Computed values

vacant O site with NH introduced, located close to where amorphous SiO₂ meets amorphous InGaZnO₄ in model 2, d_int = 1.3 Å (in a-InGaZnO₄, from interface #2); TASK (remark: one site in one model; the glass itself may hold the carrier; the passivant doesn't stay bonded at the defect; includes a wider rearrangement of the stack; an unsure charge correction; its depth differs with its charge; the same calculation in HSE06 missed its lab check); E(+4/+2) − EV, with EV of amorphous InGaZnO₄ 0.46 eV
extra H atom at an interstitial site near the amorphous Al₂O₃/amorphous InGaZnO₄ interface, site in a-Al₂O₃ at 5.2 Å from interface no. 2, bound to 1 O in the +1 state and to 1 Al in the -1 state; r²SCAN (remark: one site in one model; one charge is only metastable; the same calculation in HSE06 missed its lab check); E(+1/0) − EV, with EV of amorphous InGaZnO₄ 4.47 eV; E(+1/-1) − EV, with EV of amorphous InGaZnO₄ 2.82 eV